Calculated properties

DFT-PBE predicts that InGaBAl3N6 (Cm) has a theoretical density of 4.617 g cm⁻³, a mean nearest-neighbor separation of 1.815 Å, a lattice constant a of 16.26 Å, a unit cell dimension b of 3.126 Å, a c lattice constant of 5.098 Å and a β (conventional cell) of 90.34 °. HSEsol predicts that the (11-20) surface of Hg2SeTe (P3m1) (8.8 Å film) has a valence band maximum below the vacuum level of 5.69 eV. DFT-PBE gives W2MoSi6 (001) (Immm) (19.4-Å-thick slab) a γ_surf of 2.67 J/m². DFT-PBEsol gives Ni2AuSn (001) (Cmcm) (8.6-Å-thick slab) a mean nearest-neighbor separation of 2.578 Å, a vertical distance between the film's topmost and bottommost nuclei of 6.922 Å and a shortest interatomic distance of 2.513 Å. r²SCAN+D3(BJ) gives the point defect H(i)⁰ in WTiMo2S8 (P-6m2) (cell size N_atoms = 36) a DOS near E_F (about ±0.4 eV) of 0.285 states/eV per atom. RPBE gives tetragonal rutile SnO2 (100) (4.8-Å-thick slab) a CBM depth below vacuum of 6.30 eV. In experiments on SnO2 (P42/mnm), the electron affinity is 4.5 eV. DFT-r2SCAN predicts that MnAu4 (110) (I4/m) (9.1-Å-thick slab) has a theoretical VBM–CBM gap of 0.00 eV. DFT-PBEsol predicts that Y2AlN3 (R3) has an atomic volume of 14.8 Å³ per atom. WC gives the point defect Vac(Cu)⁰ (site 1 of 2) in BaCu3O4 (Cmmm) (cell size N_atoms = 32) a DOS near E_F (about ±0.4 eV) of 0.340 states/eV per atom. DFT-PBEsol predicts that NbS (11-20) (P-6m2) (8.2-Å-thick slab) has a γ_surf of 1.58 J/m². DFT-PBEsol predicts that the point defect Bi(Te) in PbSnSTe (R3m) (1 out of 7) (remark: doubtful: it includes the strain energy of another functional's geometry) has an energy of substitution of 1.36 eV. DFT-PBEsol gives the point defect Sn(Sb) in Sc6FeSb2 (P-62m) (1 out of 6) a DOS near E_F (about ±0.4 eV) of 0.985 states/eV per atom.